Calculated properties

Fr2NbBr6 [#225], (1 1 0) surface, slab thickness = 15.2 Å
functional: r2SCAN
density of states within about 0.2 eV of the Fermi level: 1.405 states/eV per atom

TiTa [#129], (0 0 1) surface, slab thickness = 19.3 Å
functional: vdW-DF3-opt1
density of states within about 0.2 eV of the Fermi level: 1.645 states/eV per atom

CaMg5Y4 [#123], (1 1 0) surface, slab thickness = 10.7 Å
functional: r2SCAN
density of states within about 0.2 eV of the Fermi level: 1.078 states/eV per atom

Mn5Ge [#65]
functional: PBEsol
remark: doubtful
density of states within about 0.2 eV of the Fermi level: 1.103 states/eV per atom
spin polarisation near the Fermi level: 8.85 %
shear modulus (Hill average): 91.22 GPa
Young's modulus (Hill average): 239.1 GPa
largest spin moment on one atom: 2.489 μB
Poisson's ratio (Hill average): 0.311

Mn2FeGa [#225], (1 1 0) surface, slab thickness = 8.2 Å
functional: HSE06
density of states within about 0.2 eV of the Fermi level: 0.298 states/eV per atom
spin polarisation near the Fermi level: -11.43 %
largest spin moment on one atom: 3.957 μB

Zr5C4N [Immm], (010) surface, 4.6 Å film
functional: SG4
density of states within about 0.2 eV of the Fermi level: 0.302 states/eV per atom

Ga [Cmcm]
functional: r2SCAN
density of states within about 0.2 eV of the Fermi level: 0.322 states/eV per atom
mean Fermi velocity: 14.16 10⁵ m/s

Hf2AgCu [#99], (1 1 0) surface, slab thickness = 7.0 Å
functional: GAM
density of states within about 0.2 eV of the Fermi level: 0.848 states/eV per atom

Hf2NiGe2 [#12], (0 1 0) surface, slab thickness = 7.8 Å
functional: LDA
density of states within about 0.2 eV of the Fermi level: 0.777 states/eV per atom

HfInSe2 [#160]
functional: r2SCAN-L
density of states within about 0.2 eV of the Fermi level: 0.421 states/eV per atom
mean Fermi velocity: 4.927 10⁵ m/s

Ag8Al [#139], (1 0 0) surface, slab thickness = 17.1 Å
functional: PBEsol
remark: doubtful
density of states within about 0.2 eV of the Fermi level: 0.266 states/eV per atom

Ni3P [#63]
functional: LDA
density of states within about 0.2 eV of the Fermi level: 0.437 states/eV per atom

BaMg2PtAu [#107], (1 0 0) surface, slab thickness = 4.4 Å
functional: HSEsol
remark: doubtful
density of states within about 0.2 eV of the Fermi level: 0.591 states/eV per atom

ScPdIn2, film with its surfaces parallel to the (001) planes, ≈11-Å-thick layer with the outermost In substituted by Al, indices in the ordered crystal's lattice basis
functional: optB88-vdW
density of states within about 0.2 eV of the Fermi level: 0.646 states/eV per atom

Mg3Y4Bi [R-3m], (11-20) surface, 13.3 Å film
functional: HSE06
density of states within about 0.2 eV of the Fermi level: 0.715 states/eV per atom

WIr5Al4 [#123], (1 0 1) surface, slab thickness = 11.4 Å
functional: optB88-vdW
density of states within about 0.2 eV of the Fermi level: 0.392 states/eV per atom